Crystal & Space group & Case & Theory & Remark & Result \\
\hline
Ba$_2$La$_2$CoTe$_2$O$_{12}$ & No. 148 & T = 600 K & r2SCAN+U & - & frequency below which heat is carried (50%) 51 cm-1; frequency below which heat is carried (90%) 168 cm-1 \\
Si$_2$(CN$_2$)N$_2$ & No. 41 & - & DFT-r2SCAN & has imaginary modes & most imaginary phonon frequency -43 cm-1; highest phonon frequency 2479 cm-1; highest longitudinal phonon frequency at gamma 2478 cm-1 \\
Ba3NiNb2O9 & P-3m1 & - & r2SCAN+U & - & vibrational free energy (50 K) 57 meV/atom; vibrational free energy (100 K) 55 meV/atom; vibrational free energy (200 K) 43 meV/atom; vibrational free energy (298 K) 24 meV/atom; vibrational free energy (600 K) -75 meV/atom; vibrational free energy (1000 K) -261 meV/atom \\
Sc2HfAl9 & P4/mmm & - & PBEsol + spin-orbit coupling & - & plasma energy (a) 5.4 eV; plasma energy (c) 5.3 eV \\
LiI & P63mc & - & r2SCAN+rVV10 & - & rms displacement along one axis at 0 K (Li) 0.103 Å; rms displacement along one axis at 0 K (I) 0.054 Å \\
BaCa$_2$Y$_6$O$_{12}$ & No. 174 & - & DFT-r2SCAN & - & electronic permittivity 3.92; ionic permittivity 17.7; refractive index 1.98; birefringence 0.031; reflectance below the gap 0.108; electronic polarisability 35.9 Å³ per formula unit \\
Cu$_2$SnSeS$_2$ & No. 36 & - & r2SCAN + spin-orbit coupling & The undoped crystal's own electrons and holes change the coefficient by 10 μV/K or more up to 10¹⁹ per cm³ at 300 K, up to 10²⁰ at 600 K and up to 10²⁰ at 900 K, and the second set's often at heavier doping and lower temperature too. Those values, of which some even have their sign reversed, hang on the gap, and on giving electrons and holes the same relaxation time. r2SCAN usually makes a gap too narrow. HSE06 gives these bands a gap of 0.60 eV & undoped conductivity over relaxation time (a, 300 K) 0.41 ×10¹⁸ per Ω m s; undoped conductivity over relaxation time (a, 600 K) 1.3 ×10¹⁸ per Ω m s; undoped conductivity over relaxation time (a, 900 K) 2.7 ×10¹⁸ per Ω m s; undoped conductivity over relaxation time (b, 300 K) 0.88 ×10¹⁸ per Ω m s; undoped conductivity over relaxation time (b, 600 K) 2.2 ×10¹⁸ per Ω m s; undoped conductivity over relaxation time (b, 900 K) 4.1 ×10¹⁸ per Ω m s \\
Rb2LiPO4 & Cmc21 & - & DFT-r2SCAN & - & strongest infrared line 1024 cm-1; strongest infrared line's intensity 800 km/mol; total infrared intensity 3545 km/mol; highest polar longitudinal frequency 1091 cm-1 \\
forsterite (Mg$_2$SiO$_4$) & No. 62 & T = 600 K & DFT-r2SCAN & - & lattice thermal conductivity 5.4 W/(m K); isotopically pure lattice thermal conductivity 5.5 W/(m K); lattice thermal conductivity in 100 nm grains 4.6 W/(m K); lattice thermal diffusivity 1.5 mm²/s; isochoric heat capacity 3.55 MJ/(m³ K); heat capacity weighted anharmonic linewidth percent of frequency 2.7 \\
ScZrMoO$_6$ & No. 102 & T = 300 K & r2SCAN+U & - & lattice thermal conductivity within one 100 nm grain (a) 4.7 W/(m K); lattice thermal conductivity within one 100 nm grain (b) 4.7 W/(m K); lattice thermal conductivity within one 100 nm grain (c) 4.1 W/(m K) \\
Mg$_4$HgS$_5$ & No. 160 & hole carriers & HSE06 + spin-orbit coupling & - & Seebeck coefficient at 900 K (doping 1e+18 per cm³) 651 μV/K; Seebeck coefficient at 900 K (doping 1e+19 per cm³) 452 μV/K; Seebeck coefficient at 900 K (doping 1e+20 per cm³) 254 μV/K; Seebeck coefficient at 900 K (doping 1e+21 per cm³) 68 μV/K \\
SrCuPS$_4$ & No. 82 & - & DFT-r2SCAN & - & powder d 31.4 pm/V; largest d with pump and harmonic polarised alike 43.0 pm/V; Miller ratio 0.414 pm/V \\
La$_5$AsTe$_4$ & No. 139 & - & DFT-r2SCAN & - & superconducting temperature at other mu star (0.10) 0.26 K; superconducting temperature at other mu star (0.16) 0.00 K \\
Ca$_2$Bi$_2$Se$_5$ & No. 164 & - & HSE06 + spin-orbit coupling & - & undoped Seebeck coefficient (a, 600 K) -202 μV/K; undoped Seebeck coefficient (a, 900 K) -162 μV/K; undoped Seebeck coefficient (c, 600 K) -285 μV/K; undoped Seebeck coefficient (c, 900 K) -206 μV/K \\
Rb2PdSe2 & Immm & at 300 K & r2SCAN+rVV10 & - & cubic forces at classical thermal displacements percent of harmonic 22; four phonon percent of heat carrying phonons scattering 12; tunnelling percent of conductivity 3 \\
Ba$_6$Ca$_2$RuIr$_3$O$_{18}$ & No. 8 & - & DFT-r2SCAN & may be too low, without LO-TO splitting & highest phonon frequency 786 cm-1 \\